Task: estimate the HSE result for Cu$_3$AgP$_4$Se$_4$ (Pm, monoclinic).
Answer: calculated VBM–CBM gap 0.00 eV